{"compound": "[Ge(C₂H₃O₂)₂(OH)₄]²⁻ in aqueous solution", "system": "octahedral, singlet, ligand bound by 2 carboxyl O; ligand, in any protonation state: acetate", "method": "B3LYP-D4/C-PCM with no outer waters", "O-H bond distance (most positive H) [Å]": 0.968, "vibrational ZPE [kJ/mol]": 409.3, "Ge coordination number": 6}